First-principles data

We ran HSE06 on the point defect Gd_Hg in stannite SnHgCu₂S₄ (remark: 4f levels left out) and found that its (+1/0) level relative to the valence band maximum is 0.69 eV and its (+1/0) level's depth below the conduction band minimum is 0.00 eV.